{"compound": "orthorhombic dichromium carbide", "space_group": "Pnnm, no. 58", "system": "no spin", "method": "r2SCAN", "formation energy [eV/atom]": 0.1}
{"compound": "orthorhombic gadolinium gold oxide GdAu₃O₆", "space_group": "Pmmn, no. 59", "method": "HSE06", "formation energy [eV/atom]": -0.9}